Computed values

* W(110)/w-Al0.67Sc0.33N(0001)/W(110) capacitor in short circuit, 8 cation planes thick, ordered alloy with zigzag chains of the rarer cation, bcc W strained to fit the film, abrupt single-domain model, with 1 N added for each outermost cation at its top interface, polarized toward the top interface: r²SCAN+rVV10 (remark: not checked against measurements) mid-film out-of-plane polarization as a fraction of the bulk value 105 %
* MFM capacitor at V = 0 (film: Pca21 HfO2 (001), both electrodes: W (110)), 8 cation planes thick, bcc W strained to fit the film, abrupt single-domain model, polarization counted from cubic fluorite, with 1 O removed for each outermost cation at its top interface, polarized toward the top interface: r²SCAN+rVV10 (remark: not checked against measurements) mid-film out-of-plane polarization as a fraction of the bulk value 84 %
* TiN/o-Hf0.5Zr0.5O2/TiN stack in short circuit ((001)-oriented Pca2_1 film, Ti-terminated (111) electrodes), 8 cation planes thick, ordered alloy, rock-salt TiN strained to fit the film, abrupt single-domain model, polarization counted from cubic fluorite, with W in place of all the outermost cations and 1 O added for each outermost cation at its top interface, polarized toward the top interface: r²SCAN+rVV10 (remark: not checked against measurements) mid-film out-of-plane polarization as a fraction of the bulk value 119 %
* shorted capacitor of tetragonal (P4mm) PbZr0.5Ti0.5O3 (001) between Ru(0001) electrodes, 11 cation planes thick, ending in (Zr,Ti)O2, ordered alloy, hcp Ru strained to fit the film, abrupt single-domain model: r²SCAN+rVV10 (remark: not checked against measurements) mid-film out-of-plane polarization as a fraction of the bulk value 97 %
* a shorted capacitor of wurtzite ZnO (0001) between MoSi2(110) electrodes, 8 cation planes thick, tetragonal MoSi2 strained to fit the film, abrupt single-domain model: r²SCAN+rVV10 (remark: not checked against measurements; the electrode is strained by up to 5.6%; carriers spilled into the film in r2SCAN+rVV10, so barriers and fields reflect a pinned band edge, not the interface) mid-film out-of-plane polarization as a fraction of the bulk value 103 %